Crystal  Symmetry  Case  Method  Result
Ga₄LaCa  Imm2, No. 44  -  HISS  volume 22.2 Å³ per atom
SnPt₄Zr  F4̄3m, No. 216  -  LDA (VWN)  density of states within about 0.2 eV of the Fermi level 0.514 states/eV per atom
ZnIr₃Sc₂  P3̄m1, No. 164  -  PET-OMat-S (machine-learned potential)  shear modulus (Hill average) 54.65 GPa; Young's modulus (Hill average) 147.7 GPa; elastic constant C11 257.2 GPa; elastic constant C12 125.3 GPa; elastic constant C13 112.0 GPa; elastic constant C33 275.8 GPa
BaZnCO3F2  P63/m  -  HSE  calculated band gap 7.15 eV
W₂V₅Zr  I4/mmm, No. 139  -  HISS  volume 14.8 Å³ per atom
Ba₃SSe₂  Immm, No. 71  -  PBEsol+D3(BJ)  volume 33.0 Å³ per atom
HfLa₂MgO₆  R3̄, No. 148  -  MACE-MPA-0 (machine-learned potential)  formation energy -3.51 eV per atom
TlPN₂  Fd3̄m, No. 227  constrained to the CsPN₂ lattice  HSE  lowest optical phonon at the zone centre (negative if imaginary) -127.6 cm⁻¹
Na2H2ClF3  Pm  -  HSE  lowest optical phonon at the zone centre (negative if imaginary) 58.86 cm⁻¹
Cu₄Ca₂SeS₃  Cm, No. 8  -  MVS  calculated band gap 1.81 eV
InZn₂PN₄  I4̄, No. 82  -  optB86b-vdW+U  electron effective mass 0.26 electron masses
W2GeP  P4mm  -  r²SCAN  density 13.47 g/cm³; mean distance to the nearest neighbour 2.532 Å; lattice constant a 3.191 Å; lattice constant c 5.708 Å; mean distance from the Ge site to its 9 nearest neighbours 2.662 Å
Al₃Ag₂  I4/mmm, No. 139  constrained to the Ru₂Al₃ lattice  HISS  calculated band gap 0.00 eV
Mg2HgZnSe4  P-4m2  -  PET-MAD-S 1.6 (machine-learned potential)  volume 26.2 Å³ per atom
Al₂CuLiSe₄  I4̄2m, No. 121  -  r²SCAN  electron effective mass 0.21 electron masses
NbF4  I4/mmm  -1% uniaxial strain along [100]  r2SCAN+rVV10+SOC  volume 12.8 Å³ per atom